DFT results

DFT (PBEsol) gives Hf2RuPd (Fm-3m, #225) a density of states within about 0.2 eV of the Fermi energy of 0.733 states/eV per atom, a mean Fermi velocity ⟨v_F⟩ of 4.839 10⁵ m/s, a Hill-averaged shear modulus G_H of 39.20 GPa, an E_Hill of 110.0 GPa, a second-order elastic constant C11 of 210.1 GPa and a second-order elastic constant C12 of 176.1 GPa.